{"formula": "Y2RhSi3", "sg": "Fmmm", "xc": "r2SCAN meta-GGA", "Rh–Si nearest-neighbor distance [Å]": 2.33, "Y–Si nearest-neighbor distance [Å]": 3.09}
{"formula": "Co₂RhIrSe₈", "sg": "P2/m", "xc": "r2SCAN meta-GGA", "Co–Se nearest-neighbor distance [Å]": 2.45, "Se–Se nearest-neighbor distance [Å]": 2.47, "Ir–Se nearest-neighbor distance [Å]": 2.50, "Rh–Se nearest-neighbor distance [Å]": 2.50}
{"formula": "Rb₃OsH₇", "sg": "P4₂/mnm", "xc": "r2SCAN meta-GGA", "Os–H nearest-neighbor distance [Å]": 1.66, "Rb–H nearest-neighbor distance [Å]": 2.71}
{"formula": "CsNd(SeO₃)₂", "sg": "C2/c", "xc": "r2SCAN meta-GGA", "Se–O nearest-neighbor distance [Å]": 1.69, "Nd–O nearest-neighbor distance [Å]": 2.44, "Cs–O nearest-neighbor distance [Å]": 2.95}
{"formula": "Zn₂In₂Sn", "sg": "P4/mbm", "xc": "r2SCAN meta-GGA", "Zn–Zn nearest-neighbor distance [Å]": 2.52, "Zn–Sn nearest-neighbor distance [Å]": 2.89, "Zn–In nearest-neighbor distance [Å]": 2.94}
{"formula": "LaNi₄Sn₆", "sg": "Fmm2", "xc": "r2SCAN meta-GGA", "Ni–Sn nearest-neighbor distance [Å]": 2.48, "La–Sn nearest-neighbor distance [Å]": 3.32}
{"formula": "La₄GeBiN", "sg": "Cmcm", "xc": "r²SCAN+rVV10", "La–N nearest-neighbor distance [Å]": 2.38, "La–Ge nearest-neighbor distance [Å]": 3.14, "La–Bi nearest-neighbor distance [Å]": 3.37}
{"formula": "Na₃InBr₄", "sg": "P2/c", "xc": "r²SCAN+rVV10", "Na–Br nearest-neighbor distance [Å]": 2.87, "In–Br nearest-neighbor distance [Å]": 3.16}